DFT results

According to DFT-HSE06, aluminum incorporated on the nickel sublattice in MnNiN₂ (space group I4̄2d) (sublattice concentration 1/8) (remark: doubtful: the cells may differ in a second way, such as a distortion that only some of them made, so their differences needn't come from the stated change) has a density of states within about 0.4 eV of the Fermi energy of 0.421 states/eV per atom. According to r2SCAN+rVV10+SOC, lead incorporated on the silver sublattice (site 1 of 3) in ordered SrAg₂Sn₀.₅Ge₁.₅ (space group C222) (sublattice concentration 1/12) (remark: doubtful: it includes the strain energy of another functional's geometry) has a substitutional energy of 0.09 eV. According to DFT-r2SCAN, Ba₂C₂Cl (space group C2/c) has a density of 4.191 g/cm³, an average distance from each atom to its closest neighbor of 2.267 Å, a unit cell dimension a of 15.43 Å, a unit-cell edge length b of 4.580 Å, a lattice parameter c of 7.672 Å and a β angle of the conventional unit cell of 102.4 deg. At the HSE06+D3 level, an isolated sheet of ordered HfS₁.₅Se₀.₅ (space group Pm) (N = 2 layers) shows a cleavage energy of 0.25 J/m². According to DFT-PBEsol, a trirutile-type lithium hexafluorogermanate(101) slab (8.1 Å thick film) has a computed band gap of 6.25 eV. At the DFT-HSE06 level, a Hf₂Mo₂C₃(001) slab (space group C2/m) (15.6 Å thick film) shows a density of states within about 0.2 eV of the Fermi energy of 0.333 states/eV per atom. At the PBEsol+DMFT level, a neutral Mn vacancy (14-fold site) in Mn6BGe2 (space group P-62m) (27-atom cell) shows a maximum dynamically screened moment of a d shell in the paramagnetic state of 3.074 μB and a largest instantaneous d-shell moment m_inst of 3.338 μB. At the DFT-HSE06 level, a TaRh₂(001) slab (space group Pnma) (8.2 Å thick film) shows a work function of 4.25 eV.